[r2SCAN+rVV10] short-circuited TaN(111)/Hf0.5Zr0.5O2(001)/TaN(111) capacitor with a polar Pca2_1 film and Ta-terminated electrodes, 8 cation planes thick, ordered alloy, rock-salt TaN strained to fit the film, abrupt single-domain model, polarization counted from cubic fluorite, with 1/2 O removed and 1/2 N added for each outermost cation at its top interface, polarized away from the top interface, at the interface that the polarization points toward (remark: not checked against measurements; an electrode reconstructed): areal density of contacts from the film's Zr to the electrode's Ta = 16.4 per nm², shortest length of contacts from the film's Zr to the electrode's Ta = 2.92 Å, mean length of contacts from the film's Zr to the electrode's Ta = 3.37 Å